Simulation summary

1. Pb-doped Sr4Ti3O10 (Ruddlesden-Popper phase, 4 Sr replaced per 2 formula units), lowest-energy arrangement found, stress-free, space group P1, axes of the ideal Ruddlesden-Popper cell with a ≤ b: LDA (remark: not checked against measurements; includes local shifts around the defects) average polar shift of Ti in the a direction 0.000 Å, average Ti polar off-centering along b 0.021 Å, mean Ti polar displacement along the c axis 0.003 Å
2. rutile TiO2 with 1 Y for Ti and 1 Sb for Ti in 16 formula units, lowest arrangement found, stress-free, space group Cm, the ideal rutile cell's axes a ≤ b: r²SCAN+rVV10 (remark: not checked against measurements; the rutile cell can't hold a distortion that may lower it; functionals disagree on how polar it is; undoped rutile TiO2 comes out much too soft; includes local shifts around the defects) average polar shift of Ti in the a direction 0.005 Å, average Ti polar off-centering along b 0.005 Å, mean Ti polar displacement along the c axis 0.043 Å
3. perovskite CaTiO3:Ce (1 Ce_Ti per 8 f.u.), relaxed to zero stress, space group P1, pseudocubic lattice a ≤ b ≤ c: PBEsol (remark: not checked against measurements; includes local shifts around the defects) average polar shift of Ti in the a direction 0.015 Å, average Ti polar off-centering along b 0.081 Å, mean Ti polar displacement along the c axis 0.013 Å
4. Ca-doped Sr4Ti3O10 (Ruddlesden-Popper phase, 2 Sr replaced per 2 formula units), lowest arrangement found, stress-free, space group Pc, the ideal Ruddlesden-Popper cell's axes a ≤ b: PBEsol (remark: not checked against measurements; the Ruddlesden-Popper cell can't hold tilts that may lower it; includes local shifts around the defects) average polar shift of Ti in the a direction 0.033 Å, average Ti polar off-centering along b 0.033 Å, mean Ti polar displacement along the c axis 0.005 Å
5. TiO2 in the rutile structure with Ti partially replaced by Ga and V (1 and 1, respectively, in 16 formula units), space group Cm, lowest-energy configuration sampled, fully relaxed at zero pressure, a ≤ b in the parent rutile frame: LDA (remark: not checked against measurements; undoped rutile TiO2 comes out much too soft; includes local shifts around the defects) average polar shift of Ti in the a direction 0.009 Å, average Ti polar off-centering along b 0.009 Å, mean Ti polar displacement along the c axis 0.017 Å
6. TiO2 (anatase, 16 f.u.) with V on 1 of the Ti sites and N on 1 of the O sites, most favorable arrangement found, cell and ions relaxed, space group Pm, axes referred to ideal anatase, a ≤ b: r²SCAN+rVV10 (remark: not checked against measurements; includes local shifts around the defects) average polar shift of Ti in the a direction 0.000 Å, average Ti polar off-centering along b 0.003 Å, mean Ti polar displacement along the c axis 0.004 Å, ionic polarization calculated from formal charges 4.8 μC/cm²
7. rutile TiO2 with 2 In for Ti and 1 Mo for Ti in 16 formula units, lowest arrangement found, stress-free, space group P1, the ideal rutile cell's axes a ≤ b: PBEsol (remark: not checked against measurements; the rutile cell can't hold a distortion that may lower it; undoped rutile TiO2 comes out much too soft; includes local shifts around the defects) average polar shift of Ti in the a direction 0.028 Å, average Ti polar off-centering along b 0.040 Å, mean Ti polar displacement along the c axis 0.044 Å, ionic polarization calculated from formal charges 12.7 μC/cm²
8. 8-formula-unit CaTiO3 perovskite supercell with 3 Nd substituted for Ca and 3 Al for Ti, stress-free P1 structure, one SQS configuration, axes of the pseudocubic cell with a ≤ b ≤ c: PBEsol (remark: not checked against measurements; the perovskite cell's tilts and polarity may come from its cation order; includes local shifts around the defects) average polar shift of Ti in the a direction 0.002 Å, average Ti polar off-centering along b 0.032 Å, mean Ti polar displacement along the c axis 0.038 Å